With r2SCAN+rVV10, we obtain for the (100) Rb$_3$TlAs$_2$ surface [Ibam, orthorhombic] an IP of 2.39 eV.
Calculations on the (100) KTaN$_2$ surface [I$\bar{4}$2d, tetragonal] with r2SCAN+rVV10 yield an IP of 3.47 eV.
With r2SCAN+rVV10, we obtain for the (001) LaB$_2$N$_3$ surface [C222$_1$, orthorhombic] an IP of 2.23 eV.
Calculations on the (001) Tl$_2$Si$_4$O$_9$ surface [C2, monoclinic] with r2SCAN+rVV10 yield an IP of 5.53 eV.